Crystal; Symmetry; Case; Method; Remark; Result
LaPd2Si2; I4/mmm; (103) surface; the study of adsorption in HSE06+D4 (starting from r²SCAN's structures); -; "HSE06+D4 adsorption energy of hydrogen -0.67 eV; energy of adsorption of CO from the D4-corrected HSE06 hybrid functional -1.45 eV; HSE06-D4 adsorption energy of H relative to that of CO 0.79 eV"
Nb2Pt3; Immm; (110) surface; the study of adsorption in HSE06+D4 (starting from r²SCAN's structures); -; "HSE06+D4 adsorption energy of hydrogen -1.00 eV; energy of adsorption of CO from the D4-corrected HSE06 hybrid functional -2.45 eV; HSE06-D4 adsorption energy of H relative to that of CO 1.45 eV"
SrIn2As2; P63/mmc, No. 194; (10-10) face; the study of adsorption in HSE06+D4 (starting from r²SCAN's structures); -; HSE06+D4 adsorption energy of hydrogen -0.10 eV
Zr2N; P-3m1, No. 164; (0001) face; the study of adsorption in HSE06+D4 (starting from r²SCAN's structures); -; "HSE06+D4 adsorption energy of hydrogen -1.54 eV; HSE06+D4 adsorption energy of chlorine -3.14 eV; hydrogen adsorption energy minus chlorine adsorption energy using HSE06 with the D4 dispersion correction 1.60 eV"
Ti4NbC4; I4/m, No. 87; (001) face; the study of adsorption in HSE06+D4 (starting from r²SCAN's structures); -; "HSE06+D4 adsorption energy of hydrogen -1.19 eV; HSE06+D4 adsorption energy of nitrogen -3.25 eV; hydrogen adsorption energy minus nitrogen adsorption energy using HSE06 with the D4 dispersion correction 2.06 eV"
Ti4AlN2; Cmcm, No. 63; (130) face; the study of adsorption in HSE06+D4 (starting from r²SCAN's structures); -; "HSE06+D4 adsorption energy of hydrogen -1.30 eV; energy of adsorption of OH from the D4-corrected HSE06 hybrid functional -2.11 eV; HSE06-D4 adsorption energy of H relative to that of OH 0.81 eV"
Ti5GeSb2; I4/mcm, No. 140; (101) face; the study of adsorption in HSE06+D4 (starting from r²SCAN's structures); -; "HSE06+D4 adsorption energy of hydrogen -1.49 eV; HSE06+D4 adsorption energy of nitrogen -3.66 eV; hydrogen adsorption energy minus nitrogen adsorption energy using HSE06 with the D4 dispersion correction 2.17 eV"
Bi2GeS4; R-3m; (0001) surface; the study of adsorption in HSE06+D4 (starting from r²SCAN+rVV10's structures); at this coverage; HSE06+D4 adsorption energy of hydrogen 0.99 eV
6H-perovskite Ba3MgSb2O9; -; (11-20) face; the study of adsorption in HSE06+D4 (starting from r²SCAN's structures); at this coverage; HSE06+D4 adsorption energy of hydrogen 0.328 eV
Zr5TiN6; C2/m, No. 12; (131) face; the study of adsorption in HSE06+D4 (starting from r²SCAN's structures); -; "HSE06+D4 adsorption energy of hydrogen -0.32 eV; HSE06+D4 adsorption energy of sulfur -1.93 eV; hydrogen adsorption energy minus sulfur adsorption energy using HSE06 with the D4 dispersion correction 1.61 eV"
InZr4S8; R-3m, No. 166; (0001) face; the study of adsorption in HSE06+D4 (starting from r²SCAN's structures); -; HSE06+D4 adsorption energy of hydrogen 0.92 eV
BaMgO2; Cmcm, No. 63; (010) face; the study of adsorption in HSE06+D4 (starting from r²SCAN's structures); at this coverage; HSE06+D4 adsorption energy of hydrogen 0.318 eV
Ag2MgGeS4; I-4, No. 82; (110) face; the study of adsorption in HSE06+D4 (starting from r²SCAN's structures); -; HSE06+D4 adsorption energy of hydrogen 0.76 eV
Sm2C2Te; C2/m, No. 12; (111) face, slab: large; the study of adsorption in HSE06+D4 (starting from r²SCAN's structures); -; HSE06+D4 adsorption energy of hydrogen 0.09 eV
Ca2Pt8Si; P-6m2, No. 187; (10-10) face; the study of adsorption in HSE06+D4 (starting from r²SCAN's structures); -; "HSE06+D4 adsorption energy of hydrogen -1.35 eV; energy of adsorption of CO from the D4-corrected HSE06 hybrid functional -2.45 eV; HSE06-D4 adsorption energy of H relative to that of CO 1.10 eV"
Bi2OSe2; P4/nmm, No. 129; (001) face; the study of adsorption in HSE06+D4 (starting from r²SCAN+rVV10's structures); -; HSE06+D4 adsorption energy of hydrogen 1.34 eV
V2GaC; P63/mmc, No. 194; (0001) face; the study of adsorption in HSE06+D4 (starting from r²SCAN's structures); -; "HSE06+D4 adsorption energy of hydrogen -1.27 eV; HSE06+D4 adsorption energy of chlorine -3.03 eV; hydrogen adsorption energy minus chlorine adsorption energy using HSE06 with the D4 dispersion correction 1.76 eV"
BaRuB; P4/nmm, No. 129; (001) face; the study of adsorption in HSE06+D4 (starting from r²SCAN's structures); -; HSE06+D4 adsorption energy of hydrogen -0.83 eV
CdAlBiTe; R3m; (11-20) surface; the study of adsorption in HSE06+D4 (starting from r²SCAN's structures); -; HSE06+D4 adsorption energy of hydrogen 0.39 eV
ZrOsSi; Pnma, No. 62; (101) face; the study of adsorption in HSE06+D4 (starting from r²SCAN's structures); -; HSE06+D4 adsorption energy of hydrogen -1.34 eV
HfZr4TiSi4; P4/m, No. 83; (121) face; the study of adsorption in HSE06+D4 (starting from r²SCAN's structures); -; "HSE06+D4 adsorption energy of hydrogen -1.43 eV; energy of adsorption of OH from the D4-corrected HSE06 hybrid functional -2.54 eV; HSE06-D4 adsorption energy of H relative to that of OH 1.11 eV"
Ag2CdGeTe2Se2; C2, No. 5; (100) face; the study of adsorption in HSE06+D4 (starting from r²SCAN+rVV10's structures); -; HSE06+D4 adsorption energy of hydrogen 1.13 eV
Zr5Pb3S; P63/mcm; (11-22) surface; the study of adsorption in HSE06+D4 (starting from r²SCAN's structures); -; HSE06+D4 adsorption energy of hydrogen -1.29 eV
Na4HgO3; C2/c, No. 15; (13-1) face; the study of adsorption in HSE06+D4 (starting from r²SCAN's structures); at this coverage; HSE06+D4 adsorption energy of hydrogen -0.77 eV